Computed values

Q: What does r²SCAN give for tetragonal PdNiGa (space group P4/nmm)?
A: The lattice parameter a is 3.533 Å and the c-axis length is 6.423 Å.

Task: estimate the HSE result for the C_Ga defect (site 2 of 2) in β-gallium sesquiselenide (substitution level 1/12).
Answer: lattice parameter a 6.837 Å, b 11.76 Å, c-axis length 6.620 Å and atomic volume change ΔΩ/Ω0 -0.502 %

Task: estimate the r²SCAN result for the Se_O defect in orthorhombic Sc3IrO (space group Cmcm) (substitution level 1/6).
Answer: lattice parameter a 3.420 Å, b 11.37 Å, c-axis length 8.760 Å, ⟨d⟩ from the doped site to its 6 NNs 2.561 Å and atomic volume change ΔΩ/Ω0 5.642 %

Task: estimate the r²SCAN result for orthorhombic CaPtAl4 (space group Cmcm).
Answer: lattice parameter a 4.203 Å, b 15.74 Å, c-axis length 6.789 Å, ρ 5.074 g/cm³, average nearest-neighbor distance ⟨dNN⟩ 2.635 Å and shortest nearest-neighbor distance 2.438 Å